Calculated properties

[MACE-MPA-0 (machine-learned potential)] NbHfY₂O₇ (space group Cm, No. 8): wavenumber of the lowest-lying optical phonon at the Brillouin zone centre (negative if imaginary) = -35.21 1/cm